gallium arsenide (+4.5% shear strain between [110] and [001]) was studied in GW (G₀W₀@PBE), where its computed smallest direct gap equals 0.829 eV. Experimentally, unstrained GaAs (F-43m) has a band gap of 1.43 eV (bulk).

calcite calcium carbonate (at 2 GPa) was studied in PBE0@PBE, where its computed smallest direct gap equals 8.171 eV.

Within DFT (PBEsol), bromargyrite (silver bromide) is found to have a computed smallest direct gap of 2.569 eV. In the lab, AgBr (phase not stated) shows a smallest direct gap of 4.44 eV (4.2 K, exciton peak plus binding energy, optical absorption).

rhombohedral NbTaLi2O6 (R3, no. 146) (-2.25% uniaxial strain along [0001]) was studied in DFT (PBE), where its computed smallest direct gap equals 3.632 eV.

Within PBEsol+D3(BJ), In3P2As (P3m1) (remark: doubtful: the gap is so narrow that the bands may be crossed or inverted) is found to have a computed smallest direct gap of 0.091 eV.

rhombohedral HgMgS2 (R3m, no. 160) (-3.6% biaxial strain in the (0001) plane) was studied in DFT (PBEsol), where its computed smallest direct gap equals 0.684 eV.

Within DFT (PBE), tetragonal TlKI2 (P4/mmm, no. 123) is found to have a computed smallest direct gap of 2.907 eV.

trigonal AlGa2P3 (P3m1, no. 156) (-2.4% uniaxial strain along [1-100]) was studied in GW (G₀W₀@PBE), where its computed smallest direct gap equals 2.763 eV.

Within HSE06@PBE, ZnSnO2 (P4mm) (at 4 GPa) is found to have a computed smallest direct gap of 1.994 eV.

rhombohedral Al2GaScO6 (R3, no. 146) (+4.5% biaxial strain in the (0001) plane, other dimensions held) was studied in DFT (r2SCAN), where its computed smallest direct gap equals 3.786 eV.

Within HSE03, rhombohedral ScIn3O6 (R3, no. 146) (+4.5% shear strain between [1-100] and [11-20]) is found to have a computed smallest direct gap of 3.309 eV.

Within PBE0, monoclinic Zn3GeSSe2Te (Pm, no. 6) is found to have a computed smallest direct gap of 2.920 eV.